Calculated properties

At the r2SCAN+rVV10 level, an unsupported 5-cation-layer ZrO2 (111) slab cleaved from the centrosymmetric orthorhombic Pbcn phase (indexed on a 5.0 × 5.6 × 5.2 Å cell, with 1 HF taken up on each face per 48 Å² cell) (remark: not checked against measurements; the Pbcn crystal isn't quite a minimum; it may have no barrier to the lower form; sensitive to the arrangement of H; only metastable) shows an ECoN in cation layer 1 (numbered from the side with the higher vacuum level) of 5.7, an ECoN in cation layer 2 (numbered from the side with the higher vacuum level) of 6.1, an ECoN in cation layer 3 (numbered from the side with the higher vacuum level) of 6.0, an ECoN in cation layer 4 (numbered from the side with the higher vacuum level) of 5.7 and an ECoN in cation layer 5 (numbered from the side with the higher vacuum level) of 5.3. At the r2SCAN+rVV10 level, a free-standing (112) film of 8 cation layers cut from tetragonal (P42/nmc) Hf0.5Zr0.5O2 (indexed on a 3.6 × 3.6 × 5.2 Å cell, Hf and Zr in alternate planes, with 2 H2O taken up on each face per 37 Å² cell) (remark: not checked against measurements; it may have no barrier to the lower form; sensitive to the arrangement of H; only metastable) shows an ECoN in cation layer 1 (numbered from the side with the higher vacuum level) of 5.9, an ECoN in cation layer 2 (numbered from the side with the higher vacuum level) of 6.2, an ECoN in cation layer 3 (numbered from the side with the higher vacuum level) of 6.5, an ECoN in cation layer 4 (numbered from the side with the higher vacuum level) of 6.5, an ECoN in cation layer 5 (numbered from the side with the higher vacuum level) of 6.5 and an ECoN in cation layer 6 (numbered from the side with the higher vacuum level) of 6.9.